{"formula": "InCsI₂", "sg": "P2₁/c", "case": "neutral vacancy on the I sublattice (V_I), I-rich", "xc": "r2SCAN+rVV10", "defect formation energy [eV]": 2.66}
{"formula": "Nd2CdSb4", "sg": "P-4m2", "xc": "r2SCAN+rVV10", "bulk modulus [GPa]": 61}
{"formula": "Ga₄GeSb₂Te", "sg": "I4̄2m", "xc": "r2SCAN meta-GGA", "mass density [g/cm3]": 5.41, "energy relative to competing phases [meV/atom]": 5, "cohesive energy E_c [eV/atom]": 3.05}
{"formula": "yttrium monosilicate", "sg": "C2/c", "case": "(100) facet", "xc": "band alignment (HSE06, as a correction to r2SCAN)", "ΔE_c relative to InP (HSE06) [eV]": 3.38, "E_v(InP) − E_v at the HSE06 level [eV]": 1.47, "lower of the electron and hole barriers from InP (HSE06, most stable facet) [eV]": 1.47}
{"formula": "TcTa", "sg": "Pm3̄m", "case": "(110) facet", "xc": "r2SCAN meta-GGA", "WF [eV]": 4.68}
{"formula": "Ga2AlN3", "sg": "Cmc21", "xc": "r2SCAN meta-GGA", "electronic contribution to the dielectric constant from r2SCAN": 4.95}
{"formula": "Sr8As5I", "sg": "I-4", "xc": "r2SCAN+rVV10", "cell volume per atom [Å^3/atom]": 30.8}
{"formula": "ilmenite-type MnNiO₃", "sg": "R3̄", "xc": "r2SCAN meta-GGA", "mass density [g/cm3]": 5.77, "energy relative to competing phases [meV/atom]": -52, "cohesive energy E_c [eV/atom]": 5.03}
{"formula": "ε-vanadium oxyphosphate", "sg": "Cc", "xc": "r2SCAN meta-GGA", "position of the hole polaron level relative to the valence band edge [eV]": 1.48, "E_ST (hole) [eV]": 0.47, "O-site self-trapped hole (STH) level above the valence band edge [eV]": 1.48}
{"formula": "Y₃AsN₂", "sg": "P6₃/mmc", "case": "without spin polarization", "xc": "r2SCAN meta-GGA", "cell volume per atom [Å^3/atom]": 17.5}
{"formula": "Hf₄ZnN₃", "sg": "P6₃/mmc", "case": "neutral vacancy on the Zn sublattice (V_Zn)", "xc": "r2SCAN meta-GGA", "net moment change per monovacancy (ΔM_vac) [μB]": 0.00}
{"formula": "Ba₂GeTe₂Se₂", "sg": "P2₁/m", "case": "(101̄) facet", "xc": "RPBE", "remark": "relaxed again to a volume 11% larger than its try's", "RPBE-calculated carbon adsorption energy ΔE_C* [eV]": 4.76}
{"formula": "Cu₂Ni₁₅Y₂", "sg": "R3̄m", "xc": "r2SCAN meta-GGA", "magnetic moment per atom [Bohr magnetons per atom]": 0.36}
{"formula": "La3Ni", "sg": "Pnma", "case": "(001) surface, no spin", "xc": "r2SCAN+rVV10", "WF [eV]": 3.07}
{"formula": "ordered MgSe₀.₅S₀.₅", "sg": "R3̄m", "xc": "r2SCAN+rVV10", "bulk modulus [GPa]": 74}
{"formula": "Rh₂La₄Br₃", "sg": "P3̄m1", "xc": "optB86b-vdW", "sliding energy barrier [meV/Å^2]": 1.14, "interlayer sliding barrier (at the harder gap if there are two) [meV/Å^2]": 1.14}
{"formula": "RuNb₄Ta₄", "sg": "I4/mmm", "case": "(631) facet", "xc": "r2SCAN meta-GGA", "specific surface energy [J/m²]": 2.83}
{"formula": "strontium uranate", "sg": "R3̄m", "xc": "HSE06 hybrid DFT", "theoretical E_g (direct) [eV]": 3.90}
{"formula": "InSr₃O", "sg": "Pm3̄m", "xc": "r2SCAN meta-GGA", "mass density [g/cm3]": 4.64, "energy relative to competing phases [meV/atom]": -13, "cohesive energy E_c [eV/atom]": 3.59, "electronic density of states at the Fermi level N(E_F) [per eV per atom]": 0.36}
{"formula": "pyrite copper ditelluride", "case": "(100) facet", "xc": "r2SCAN meta-GGA", "r2SCAN-calculated adsorption energy E_ads for OOH [eV]": 4.38}
{"formula": "Co2ZnSi", "sg": "Fm-3m", "case": "(110) surface, no spin", "xc": "GGA-PBEsol", "WF [eV]": 5.05}
{"formula": "Sc₂GeO₅", "sg": "C2/c", "case": "substitutional vanadium impurity at the Ge site", "xc": "r2SCAN, against HSE06's band edges", "donor ionization energy ΔE_D from the conduction band edge [eV]": 2.82, "energy of the defect's acceptor level (E_VBM = 0) [eV]": 4.33, "deepest defect energy level (above the VBM or below the CBM, whichever is closer) [eV]": 2.82}
{"formula": "PuNi3-type Ni₃Pr", "xc": "r2SCAN meta-GGA", "remark": "4f levels left out", "theoretical energy gap [eV]": 0.00}
{"formula": "Rh₄ScSi₂", "sg": "P4₂/mnm", "xc": "r2SCAN meta-GGA", "theoretical energy gap [eV]": 0.00}